Simulation summary

Fr2LaAgBr6 (space group Fm-3m) | r²SCAN+rVV10 | formation energy: -1.82 eV/atom
Sr4As3 (space group I-43d) | r²SCAN+rVV10 | formation energy: -1.32 eV/atom